Calculated properties

We ran GGA-PBE on rhombohedral ordered NaTa0.5Nb0.5O3 [R3, rhombohedral] ((0001)-plane biaxial strain: +0.75%) (remark: without LO-TO splitting) and found that its top zone-centre optical mode is 759 1/cm.
When tetragonal MgScSe2I [I-4m2, tetragonal] (P = 4.5 GPa) is calculated with PET-OMAD-S+D3(BJ) (machine-learned potential) (remark: without LO-TO splitting), the top zone-centre optical mode is 351 1/cm.
When CuScSSe [Pmm2] is calculated with GGA-PBEsol (remark: without LO-TO splitting), the top zone-centre optical mode is 358 1/cm.
When monoclinic SnGe7Si4 [Cm, monoclinic] is calculated with PET-OMat-S (machine-learned potential) (remark: without LO-TO splitting), the top zone-centre optical mode is 438 1/cm.